At the DFT (r2SCAN) level, TaNiRuIr (space group No. 47) shows a states at Fermi level with spin-orbit coupling of 0.54 per eV per atom and a cohesive energy with spin-orbit coupling of 6.61 eV/atom.